First-principles data

With ωB97X-D3(BJ), we obtain for the gas-phase abstraction Ru(acac)2(CO)2 + CH3 → Ru(CH3C(O)CHC(CH2)O)(acac)(CO)2 + CH4 (acac: acetylacetonate) an entropy change from separated reactants to the transition state on the doublet potential energy surface at 298 K and 1 bar of -141.3 J/(mol K) and a zero-point energy of the doublet transition state relative to the separated reactants of -1.7 kJ mol⁻¹.

With ωB97X-D3(BJ), we obtain for the vapor-phase conversion of PtCl2(CO) into PtCl4(CO) via Cl2 oxidative addition (remark: spin-contaminated) an activation entropy at 298 K and 1 bar relative to the separated reactants on the singlet surface of -156.8 J/(mol K) and a zero-point energy of the singlet transition state relative to the separated reactants of 2.2 kJ mol⁻¹.

Calculations on SiH(N(CH3)2)3(g) + SiH2Cl2(g) → SiCl(N(CH3)2)3(g) + SiH3Cl(g) with ωB97X-D3(BJ) yield an activation entropy at 298 K and 1 bar relative to the separated reactants on the singlet surface of -192.1 J/(mol K) and a zero-point energy of the singlet transition state relative to the separated reactants of 9.7 kJ mol⁻¹.

Calculations on the gas-phase protolysis Al(CH3)ClF + HF → AlClF2 + CH4 with ωB97X-D3(BJ) yield an activation entropy at 298 K and 1 bar relative to the separated reactants on the singlet surface of -146.6 J/(mol K) and a zero-point energy of the singlet transition state relative to the separated reactants of 1.7 kJ mol⁻¹.

With ωB97X-D3(BJ), we obtain for the gas-phase silylation NiCp(NO) + SiH4 → Ni(SiH3)(NO) + CpH (remark: spin-contaminated) an activation entropy at 298 K and 1 bar relative to the separated reactants on the singlet surface of -107.2 J/(mol K) and a zero-point energy of the singlet transition state relative to the separated reactants of -6.2 kJ mol⁻¹.

Calculations on the gas-phase oxidative addition Ru(Me-amd)2(CO) + SiH2Cl2 → Ru(Me-amd)2(SiH2Cl)Cl(CO) (Me-amd: N,N'-dimethylacetamidinate) with ωB97X-D3(BJ) yield an activation entropy at 298 K and 1 bar relative to the separated reactants on the singlet surface of -214.2 J/(mol K) and a zero-point energy of the singlet transition state relative to the separated reactants of 10.2 kJ mol⁻¹.

Calculations on SiH2I2 + SiCl4 → SiHClI2 + SiHCl3 (gas-phase ligand exchange) with ωB97X-D3(BJ) yield an activation entropy at 298 K and 1 bar relative to the separated reactants on the singlet surface of -173.1 J/(mol K) and a zero-point energy of the singlet transition state relative to the separated reactants of 4.2 kJ mol⁻¹.

Calculations on gas-phase abstraction from Ga(CH3)3 by atomic bromine to form Ga(CH2)(CH3)2 and HBr with ωB97X-D3(BJ) yield an entropy change from separated reactants to the transition state on the doublet potential energy surface at 298 K and 1 bar of -99.5 J/(mol K) and a zero-point energy of the doublet transition state relative to the separated reactants of -14.5 kJ mol⁻¹.

Calculations on the vapor-phase conversion of RhCl(CO)2 into RhH(PH2)Cl(CO)2 via PH3 oxidative addition with ωB97X-D3(BJ) yield an activation entropy at 298 K and 1 bar relative to the separated reactants on the singlet surface of -152.4 J/(mol K) and a zero-point energy of the singlet transition state relative to the separated reactants of 2.7 kJ mol⁻¹.

With ωB97X-D3(BJ), we obtain for the protonolysis reaction WOClI3(g) + HI(g) → WOI4(g) + HCl(g) an activation entropy at 298 K and 1 bar relative to the separated reactants on the singlet surface of -162.2 J/(mol K) and a zero-point energy of the singlet transition state relative to the separated reactants of -0.6 kJ mol⁻¹.

With ωB97X-D3(BJ), we obtain for the gas-phase metathesis reaction Ni(C5H7O2)2 + SiH2I2 ⟶ Ni(C5H7O2)I + SiH2IOC(CH3)(CHC(CH3)(O)) (acac: acetylacetonate) (remark: a ground state's spin is unsure) an activation entropy ΔS‡ at 298 K and 1 bar (triplet pathway, relative to isolated reactants) of -211.0 J/(mol K) and a ΔE_ZPE (triplet TS minus separated reactants) of 6.6 kJ mol⁻¹.